When SrIr$_{4}$In$_{6}$(001) (space group I$\bar{4}$2m) (15.0 Å film) is calculated with PBEsol, the electron work function is 4.20 eV.

We ran r2SCAN on As replacing Sb (AsSb) in ordered Ga$_{0.5}$Al$_{0.5}$Sb (space group C222) (1 in 16) (remark: doubtful: the cells may differ in a second way, such as a distortion that only some of them made, so their differences needn't come from the stated change) and found that its substitution energy E$_{sub}$ is -0.22 eV.

We ran rev-vdW-DF2 on Hf2ZrTi2S10 (space group C2/m) and found that its formation energy is -1.61 eV/atom.

We ran HSE06 on Si replacing Ga (SiGa) in NbCr$_{4}$Ga (space group F$\bar{4}$3m) (1 in 4) and found that its substitution energy E$_{sub}$ is -0.28 eV.